We ran r²SCAN on KPrO2 (R-3m) and found that its rms displacement along one axis at 0 K (K) is 0.060 Å, its rms displacement along one axis at 0 K (Pr) is 0.033 Å and its rms displacement along one axis at 0 K (O) is 0.060 Å. When Ba2CuF6 (I4/mmm) is calculated with r2SCAN and HSE06, the highest polar longitudinal frequency is 581 cm-1.